crystal, symmetry, system, functional, remark, result
SnPtS4, "P2/m, monoclinic", biaxially strained by +0.5% in the (100) plane, PBE0@PBE, -, calculated E_gap 1.87 eV
RuRh, "P2/m, monoclinic", constrained to the RuCo lattice, PBE, -, mean NN distance 2.565 Å; mean Rh-site bond distance (CN = 12) 2.591 Å
HfMo2N3, "C2/m, monoclinic", -, PBEsol, doubtful: it includes the strain energy of another functional's geometry, formation energy per atom -1.14 eV atom⁻¹
In5BN3P3, "Cm, monoclinic", -, PBE, -, mean atomic volume 19.0 Å³ per atom